DFT (LDA) predicts that the (10-10) trigonal Zr6CO2 surface (space group P-31m, no. 162) (thickness t = 14.6 Å) (remark: doubtful: it includes the strain energy of another functional's geometry) has a γ_surf of 1.85 J/m².
PET-OMat-S (machine-learned potential) gives the (110) orthorhombic Rb2RhCo2S4 surface (space group Fmmm, no. 69) (thickness t = 7.4 Å) a γ_surf of 0.72 J/m².
DFT-PBEsol predicts that the (110) surface of Ti3Pd2 (space group P4/mmm) (4.0 Å film) has a γ_surf of 1.99 J/m².
DFT (LDA) gives the (010) surface of Rh2CuAl8 (space group C2/m) (6.8 Å film) (remark: doubtful: it includes the strain energy of another functional's geometry) a γ_surf of 1.37 J/m².
r2SCAN+D3(BJ)-ATM gives the (100) orthorhombic HfV2P surface (space group Cmcm, no. 63) (thickness t = 8.3 Å) (remark: doubtful: it includes the strain energy of another functional's geometry) a γ_surf of 3.03 J/m².
DFT-PBEsol predicts that the (0001) rhombohedral MgAg4Al2 surface (space group R-3m, no. 166) (thickness t = 13.9 Å) has a γ_surf of 0.82 J/m².
DFT-r2SCAN gives the (101) tetragonal CaRuB surface (space group P4/nmm, no. 129) (thickness t = 10.6 Å) a γ_surf of 1.24 J/m².
HISS predicts that the (11-20) rhombohedral CdZn2S3 surface (space group R3m, no. 160) (thickness t = 3.9 Å) (remark: doubtful: it includes the strain energy of another functional's geometry) has a γ_surf of 0.34 J/m².
SOGGA predicts that the (110) cubic YbPtSb surface (space group F-43m, no. 216) (thickness t = 9.2 Å) (remark: doubtful: it includes the strain energy of another functional's geometry) has a γ_surf of 0.92 J/m².
DFT-PBEsol predicts that the (010) surface of Co2Pt4CuAl (space group Cm) (4.1 Å film) has a γ_surf of 2.22 J/m².
r2SCAN+D3(BJ)-ATM predicts that the (010) surface of SrCa4O5 (space group C2/m) (5.1 Å film) has a γ_surf of 1.87 J/m².
SevenNet-l3i5 (machine-learned potential) predicts that the (10-10) surface of Ti2InN (space group P63/mmc) (13.2 Å film) has a γ_surf of 1.43 J/m².
MACE-MPA-0 (machine-learned potential) predicts that the (110) tetragonal MoRh2Al surface (space group P4/mmm, no. 123) (thickness t = 7.9 Å) has a γ_surf of 2.28 J/m².
DFT (LDA) predicts that the (10-11) hexagonal YSi2 surface (space group P6/mmm, no. 191) (thickness t = 15.7 Å) (remark: doubtful: it includes the strain energy of another functional's geometry) has a γ_surf of 0.85 J/m².
PET-OMat-S+D3(BJ) (machine-learned potential) predicts that the (010) orthorhombic Al2BAs3 surface (space group Imm2, no. 44) (thickness t = 11.4 Å) has a γ_surf of 1.18 J/m².
MACE-MPA-0 (machine-learned potential) predicts that the (110) monoclinic Co2Hf3Si4 surface (space group C2/m, no. 12) (thickness t = 14.2 Å) has a γ_surf of 2.09 J/m².
MS-B86bl gives the (110) surface of Hf4TiN5 (space group I4/m) (14.9 Å film) (remark: doubtful: it includes the strain energy of another functional's geometry) a γ_surf of 2.25 J/m².
DFT-HSE06 gives the (100) orthorhombic HfFeP surface (space group Pnma, no. 62) (thickness t = 9.3 Å) (remark: doubtful: it includes the strain energy of another functional's geometry) a γ_surf of 2.42 J/m².
SevenNet-l3i5 (machine-learned potential) gives the (110) surface of Sc3ZnAl2 (space group P4/mmm) (9.3 Å film) a γ_surf of 1.02 J/m².
r2SCAN+SOC gives the (001) orthorhombic TaAsTe surface (space group Immm, no. 71) (thickness t = 19.3 Å) (remark: doubtful: it includes the strain energy of another functional's geometry) a γ_surf of 1.13 J/m².
DFT-PBEsol predicts that the (100) orthorhombic ZrSi2 surface (space group Cmcm, no. 63) (thickness t = 5.5 Å) has a γ_surf of 2.23 J/m².
MACE-MPA-0 (machine-learned potential) predicts that the (010) orthorhombic Au3Cu2In surface (space group Cmmm, no. 65) (thickness t = 12.9 Å) has a γ_surf of 0.66 J/m².
DFT-HSE06 predicts that the (010) orthorhombic Cd6SSe5 surface (space group Cmmm, no. 65) (thickness t = 16.8 Å) (remark: doubtful: it includes the strain energy of another functional's geometry) has a γ_surf of 0.22 J/m².
WC gives the (010) surface of Sc5HfZn6 (space group Cmmm) (14.0 Å film) (remark: doubtful: it includes the strain energy of another functional's geometry) a γ_surf of 1.70 J/m².